Calculated properties

formula & case & theory & remark & reaction energy of the ligand's uptake [eV] \\
\hline
HfF4(100) & reaction Hf* + F* + Al(CH3)3(g) → Hf(CH3)* + AlF(CH3)2(g) at a top Hf atom (originally bonded to 6 F), 1.52 nm² cell & RPBE//r2SCAN+rVV10 & not checked against measurements & 0.32 \\
bare wurtzite ZnO(10-10) & reaction ZnCl2(PEt3)* + PEt3(g) → ZnCl2(PEt3)2* at a top Zn atom (originally bonded to 3 O), 1.34 nm² cell & rev-vdW-DF2//r2SCAN+rVV10 & not checked against measurements; a state may be metastable & -1.13 \\
fivefold-coordinated site on GaF3(01-12) & reaction Ga(HCOO)* + F* + HCOOH(g) → Ga(HCOO)2* + HF(g) at a top Ga atom (originally bonded to 5 F), 2.01 nm² surface cell & RPBE//r2SCAN+rVV10 & not checked against measurements; a state may be metastable & 0.48 \\
amorphous HfOF2 & reaction Hf(CH3)3* + F* + Al(CH3)3(g) → Hf(CH3)4* + AlF(CH3)2(g) at a top Hf atom (originally bonded to 6 F), 1.39 nm² cell & r2SCAN+rVV10 & not checked against measurements; one site of one small amorphous model & 0.44 \\